At the r²SCAN level, Sr8CeZr7O24 (0 0 1) (P-1) shows a surface energy of 1.1 J/m2.
At the band alignment in G0W0 (on r2SCAN's bands) level, ordered MoSe0.5S1.5 (0001) (P3m1) (remark: from the mean of two unlike faces) shows an ionisation energy by G0W0 at the most stable face of 5.65 eV and an electron affinity by G0W0 of 4.49 eV.
At the r²SCAN level, the (100) surface of CoNi7Si8 (P-1) (no spin) shows a surface energy of 2.0 J/m2.
According to r²SCAN, AgCd2AlO4 (Pmn21) has a calculated band gap of 0.6 eV.
At the r²SCAN level, Sr2Ni9Sn (Cmmm) (remark: the magnetic order is undecided) shows a largest atomic moment of 0.65 μB, a magnetisation of 0.19 T, a size of the spin polarisation at Fermi level of 55 % and a lead of parallel spins over the best other order of 1 meV per magnetic atom.
At the HSE level, K2Se2O7 (C2/c) shows a calculated band gap of 5.4 eV.
At the r2SCAN, from the Fermi surface level, Fe5Co4 (I4/mmm) shows a mean plasma frequency of 6.62 eV.
According to r2SCAN+rVV10, Ba5GaI4 (I4/m) has a bulk modulus of 23 GPa.